orthorhombic BiSbTe (Pnma, #62) / r2SCAN / formation energy -0.1 eV/atom
tetragonal P2Pt10TiZr (I4/mmm, #139) / PBEsol / density of states within about 0.4 eV of the Fermi level 0.494 states/eV per atom